Q: What does RPBE//rev-vdW-DF2 give for the reaction Mo(PhMe)2(g) + 28 N2O(g) → Mo(s) + 14 CO2(g) + 8 H2(g) + 28 N2(g) (remark: this method missed its lab check, putting depositions too far uphill)?
A: The electronic reaction energy is -66.10 eV, the reaction free energy with each gas at 1 bar (200 °C) is -82.89 eV, the reaction free energy with each gas at 1 bar (300 °C) is -85.85 eV and the reaction free energy with each gas at 1 bar (400 °C) is -88.87 eV.

Q: What does rev-vdW-DF2 give for the reaction 3 Ir(acac)(CO)2(g) + 10 SiH2I2(g) → Ir3Si5(s) + 3 CH3C(O)CHCCH2(g) + 5 SiI4(g) + 3/2 CO2(g) + 9/2 CO(g) + 10 H2(g) + 3/2 H2O(g) (acac: acetylacetonate) (remark: this method missed its lab check, putting depositions too far uphill)?
A: The electronic reaction energy is 2.19 eV, the reaction free energy with each gas at 1 bar (200 °C) is -5.82 eV, the reaction free energy with each gas at 1 bar (300 °C) is -7.29 eV and the reaction free energy with each gas at 1 bar (400 °C) is -8.77 eV.